Calculated properties

With DFT (PBEsol), we obtain for RuNi12Ga3 (P4/mmm) a N(E) within ~0.4 eV of EF of 1.149 states/eV per atom, a spin polarization P close to the Fermi level of -5.36 % and a maximum atom-resolved spin moment of 0.165 μB.

With PET-OMat-S+D3(BJ) (machine-learned potential), we obtain for HfZr2S3Se3 (Cm) (+1.6% biaxial strain in the (001) plane) an energy relative to the unstrained structure of 4.963 meV/atom and an average of the two in-plane principal stresses (tension taken as positive) of 2.084 GPa.

Calculations on Cu2MnCl4 (I-4) with r2SCAN meta-GGA yield an electron effective mass of 0.35 m_0.

Calculations on ZnCdHg3S2Te3 (Pm) (+1% biaxial strain in the (001) plane, other dimensions held) with r2SCAN meta-GGA yield an energy relative to the unstrained structure of 1.761 meV/atom and an average of the two in-plane principal stresses (tension taken as positive) of 1.006 GPa.

Calculations on Co2IrNi3Ga2 (P-4m2) with r2SCAN meta-GGA yield a calculated VBM–CBM gap of 0.0 eV.

Calculations on chalcopyrite AgGaSe2 with rSCAN yield a calculated VBM–CBM gap of 0.8 eV. When AgGaSe2 (I-42d) is measured, the band gap is 1.83 eV.

With r2SCAN meta-GGA, we obtain for La4Sn2O (I4/mmm) a volume of 30 Å^3/atom.

With MACE-MPA-0 (machine-learned potential), we obtain for Co2WAl3 (P-4m2) a c44 of 38.89 GPa, a polycrystalline Poisson's ratio ν (Hill average) of 0.331, an isotropic aggregate VP of 5.554 km s⁻¹, a polycrystalline shear wave velocity of 2.790 km s⁻¹ and a Debye temperature from elastic constants of 376.3 K.